Q: What does LAK on r²SCAN geometries give for an O atom (bonded to 2 In, 1 Ga and 1 Zn; 3.61 Å from the defect) at interstitial H (charge -1; as a hydroxyl; nearest metals Zn at 2.3 Å, Ga at 2.3 Å, In at 2.6 Å, Ga at 2.7 Å and Ga at 3.2 Å) in InGaZnO₄ in the amorphous state (remark: such values missed their lab check; a learned potential made the glass; it may ionize in a larger cell; metals trap two of the electrons, and in HSE06 such forms are almost never as stable as charge +1; includes a lasting rearrangement of the glass)?
A: The C_Q (e²qQ/h) of ¹⁷O is -2.26 MHz.